Task: estimate the BEEF-vdW result for the monoclinic Cu$_4$Au$_2$Pt$_3$(100) surface (C2/m) (t$_{film}$ = 12.0 Å) (remark: doubtful).
Answer: density of states within about 0.2 eV of the Fermi level 0.461 states/eV per atom

Task: estimate the HSE06 result for the (010) surface of CaNiAl (Pbcm) (7.5 Å film).
Answer: density of states within about 0.2 eV of the Fermi level 0.324 states/eV per atom

Q: What does HISS give for the hexagonal Ni$_5$Cr(10$\bar{1}$0) surface (P$\bar{6}$2m) (t$_{film}$ = 3.7 Å)?
A: The density of states within about 0.2 eV of the Fermi level is 0.195 states/eV per atom, the spin polarisation near the Fermi level is 24.43 % and the largest spin moment on one atom is 3.571 μB.

Task: estimate the BEEF-vdW result for the (100) face of ThCr2Si2-type Fe2TbGe2 (7.9 Å film).
Answer: density of states within about 0.2 eV of the Fermi level 1.302 states/eV per atom, spin polarisation near the Fermi level -56.02 % and largest spin moment on one atom 5.631 μB

Task: estimate the MS-B86bl result for the (110) surface of Zr4N (Cmce) (5.6 Å film).
Answer: density of states within about 0.2 eV of the Fermi level 1.058 states/eV per atom

Task: estimate the r²SCAN+D3(BJ) result for the (10-10) surface of Mg3PtGa3Ge2 (P-62m) (5.8 Å film).
Answer: density of states within about 0.2 eV of the Fermi level 0.319 states/eV per atom

Task: estimate the PBEsol result for the tetragonal Bi$_4$Y$_5$Te(100) surface (I4/m) (t$_{film}$ = 9.8 Å) (remark: doubtful).
Answer: density of states within about 0.2 eV of the Fermi level 0.338 states/eV per atom

Q: What does PBEsol+SOC give for a thin film exposing the (101) face of IrNb (ca. 9 Å thick, outermost niobium exchanged for vanadium)?
A: The density of states within about 0.2 eV of the Fermi level is 1.156 states/eV per atom, the largest spin moment on one atom is 0.924 μB and the largest orbital moment on one atom, in size is 0.016 μB.

Q: What does r2SCAN give for the (110) surface of Sc8PdCu2 (C2/m) (8.9 Å film)?
A: The density of states within about 0.2 eV of the Fermi level is 1.290 states/eV per atom.

Task: estimate the HSE06 result for the tetragonal Pd$_2$Pt$_2$Ca$_2$P$_3$(100) surface (I$\bar{4}$m2) (t$_{film}$ = 6.1 Å) (remark: doubtful).
Answer: density of states within about 0.2 eV of the Fermi level 0.307 states/eV per atom

Q: What does HSE12s give for the tetragonal Ti$_3$NbHfC$_5$(110) surface (I4mm) (t$_{film}$ = 8.8 Å)?
A: The density of states within about 0.2 eV of the Fermi level is 0.167 states/eV per atom.

Task: estimate the r2SCAN result for BaPt3 (R-3m).
Answer: density of states within about 0.2 eV of the Fermi level 0.503 states/eV per atom

Q: What does r2SCAN give for the full-Heusler SnNi$_2$Hf(110) surface (t$_{film}$ = 8.8 Å)?
A: The density of states within about 0.2 eV of the Fermi level is 0.675 states/eV per atom.

Task: estimate the PBEsol result for the (110) surface of MgRhCuSn (F-43m) (11.1 Å film).
Answer: density of states within about 0.2 eV of the Fermi level 0.434 states/eV per atom

Q: What does r2SCAN give for the rhombohedral MoVTaC$_2$(11$\bar{2}$0) surface (R3m) (t$_{film}$ = 6.0 Å)?
A: The density of states within about 0.2 eV of the Fermi level is 0.658 states/eV per atom.

Task: estimate the PBEsol result for the trigonal Pd$_3$Co$_5$(11$\bar{2}$0) surface (P3m1) (t$_{film}$ = 6.5 Å).
Answer: density of states within about 0.2 eV of the Fermi level 1.140 states/eV per atom, spin polarisation near the Fermi level -71.64 % and largest spin moment on one atom 1.992 μB

Q: What does HSE06 give for the tetragonal Ni$_3$Fe$_2$Mn(100) surface (P4/nmm) (t$_{film}$ = 5.2 Å)?
A: The density of states within about 0.2 eV of the Fermi level is 0.313 states/eV per atom, the spin polarisation near the Fermi level is -29.46 % and the largest spin moment on one atom is 4.218 μB.

Task: estimate the mTASK result for the rhombohedral Cu$_2$NiCo$_4$(11$\bar{2}$0) surface (R$\bar{3}$m) (t$_{film}$ = 6.2 Å).
Answer: density of states within about 0.2 eV of the Fermi level 0.612 states/eV per atom, spin polarisation near the Fermi level -57.51 % and largest spin moment on one atom 2.139 μB

Q: What does r2SCAN give for the trigonal SnNiSb$_2$(11$\bar{2}$0) surface (P3m1) (t$_{film}$ = 8.2 Å)?
A: The density of states within about 0.2 eV of the Fermi level is 0.416 states/eV per atom.

Task: estimate the HSE06 result for the cementite-type Cr$_3$C(001) surface (t$_{film}$ = 8.9 Å).
Answer: density of states within about 0.2 eV of the Fermi level 0.361 states/eV per atom

Task: estimate the r2SCAN result for the (10-11) surface of Co2Ni2Cu3 (R-3m) (8.5 Å film).
Answer: density of states within about 0.2 eV of the Fermi level 0.734 states/eV per atom, spin polarisation near the Fermi level -59.57 % and largest spin moment on one atom 2.081 μB

Q: What does PBEsol give for the trigonal WHfN(11$\bar{2}$0) surface (P3m1) (t$_{film}$ = 6.2 Å)?
A: The density of states within about 0.2 eV of the Fermi level is 0.586 states/eV per atom.

Task: estimate the HSE06 result for the (001) surface of Sn2HgBi2 (P-1) (17.2 Å film).
Answer: density of states within about 0.2 eV of the Fermi level 0.392 states/eV per atom

Task: estimate the PBEsol result for cubic MoW (Fd$\bar{3}$m) (remark: doubtful).
Answer: density of states within about 0.2 eV of the Fermi level 0.540 states/eV per atom and mean Fermi velocity 4.886 10⁵ m/s

Task: estimate the PBEsol result for the tetragonal InPd$_7$Sb$_2$(100) surface (I4/mmm) (t$_{film}$ = 6.0 Å).
Answer: density of states within about 0.2 eV of the Fermi level 0.417 states/eV per atom

Q: What does PBEsol+SOC give for a (001) film of BaSr (about 10 Å thick, with Eu for the outermost Sr)?
A: The density of states within about 0.2 eV of the Fermi level is 1.910 states/eV per atom, the largest spin moment on one atom is 6.710 μB and the largest orbital moment on one atom, in size is 0.067 μB.

Q: What does r2SCAN give for the orthorhombic Al$_2$SrBa(110) surface (Cmcm) (t$_{film}$ = 8.8 Å)?
A: The density of states within about 0.2 eV of the Fermi level is 1.081 states/eV per atom.

Q: What does PBEsol give for the hexagonal Au$_3$Mn(0001) surface (P6$_3$/mmc) (t$_{film}$ = 11.7 Å) (remark: not the ground state)?
A: The density of states within about 0.2 eV of the Fermi level is 0.418 states/eV per atom and the largest spin moment on one atom is 4.250 μB.

Q: What does r2SCAN give for the hexagonal Fe$_2$Ge(10$\bar{1}$0) surface (P$\bar{6}$2m) (t$_{film}$ = 11.4 Å)?
A: The density of states within about 0.2 eV of the Fermi level is 0.567 states/eV per atom, the spin polarisation near the Fermi level is -39.82 % and the largest spin moment on one atom is 2.919 μB.

Task: estimate the r2SCAN result for the rhombohedral ZnAg$_2$Sr(11$\bar{2}$0) surface (R3m) (t$_{film}$ = 9.1 Å).
Answer: density of states within about 0.2 eV of the Fermi level 0.404 states/eV per atom

Task: estimate the HSE03 result for the orthorhombic Al$_2$CuPd$_6$(001) surface (Fmmm) (t$_{film}$ = 18.2 Å).
Answer: density of states within about 0.2 eV of the Fermi level 0.229 states/eV per atom

Task: estimate the rev-vdW-DF2 result for a thin film exposing the (100) face of Rh$_5$Nb (ca. 8 Å thick, outermost niobium exchanged for tantalum).
Answer: density of states within about 0.2 eV of the Fermi level 1.377 states/eV per atom